crystal & case & method & Si(central)–Cl(leaving) Wiberg index & IAO atomic charge at the Si centre [e] & IAO charge on the leaving Cl [e] & Si-F WBO (bond being formed) \\
\hline
first transition state in the aqueous cleavage of the Si-Cl bond of Si(SiH3)3-Cl (a cluster model of silicon after a halogen's etch) by HF & 4 further explicit waters, etchant at 1 mol/L, associative path; at this point: Si-F forms and H transfer & ωB97M-V/SMD//B3LYP-D4 & 0.68 & 0.27 & -0.47 & 0.12 \\